DFT results

## lone W atom on a substrate-free pristine 1H-NbS2 single layer, as adsorbed
rev-vdW-DF2 results
local magnetic moment on the W atom from Hirshfeld partitioning: 0.00 μ_B
total magnetisation: 0 μ_B

## W adatom on free-standing 1H-MoS2 monolayer with a θ = 21.8° 5-7 tilt GB featuring Mo-Mo bonds, at the energy maximum along the penetration reaction coordinate
r2SCAN+rVV10 results
remark: the spin state depends on the k-mesh
local magnetic moment on the W atom from Hirshfeld partitioning: 0.04 μ_B
total magnetisation: 2 μ_B

## lone tungsten atom on a free-standing one-layer 1T-HfSe2 membrane with one missing Se atom in the top face, at the energy maximum along the penetration reaction coordinate
r2SCAN+rVV10 results
remark: the spin state depends on the k-mesh
local magnetic moment on the W atom from Hirshfeld partitioning: 0.25 μ_B
total magnetisation: 2 μ_B